First-principles data

Task: estimate the rev-vdW-DF2 result for an ordered monolayer of the carboxylic acid C3H6O2 (R-COOH → RCOO* + H*, R = ethyl, H* on a surface anion) on clean α-Al2O3(0001) surface (3.41 molecules per nm², 2 per cell) (remark: not checked against measurements; a surface atom has sunk, which raises the work function, and another form may be as low).
Answer: reaction energy per molecule relative to the uncoated surface and gas-phase molecules (negative = favorable) -2.40 eV and ΔE_rxn per unit area (vs uncoated surface + gas, negative if exothermic) -8.2 eV/nm²

Task: estimate the B2GP-PLYP-D3(BJ)//ωB97X-D3(BJ) result for the gas-phase dissociative electron attachment e⁻ + tBuNHNH2 → CH3C(CH2)(CH3)NHNH2⁻ + H (parent molecule: tert-butylhydrazine) (remark: not checked against measurements).
Answer: thermochemical threshold at 0 K 3.70 eV

Q: What does PBEsol ΔSCF on r2SCAN+rVV10 geometries give for a C atom (in C4H4S; bonded to H, C and S, and to Rh of the surface) of reacted thiophene (rearranged) on Rh(111) (clean surface) (coverage 1.01 per nm²) (remark: not checked against measurements; other products may be lower)?
A: The core-level C 1s binding-energy shift (relative to C bonded to H, C and S in gaseous thiophene, after adding the adsorbate-free surface's work function) is -1.30 eV.

Q: What does DFT-r2SCAN give for zinc blende AlN with La on 16.7% of the cation sites (stress-free, one quasi-random Al40La8N48 cell) (remark: not checked against measurements)?
A: The energy above the wurtzite phase is 56.4 meV per formula unit.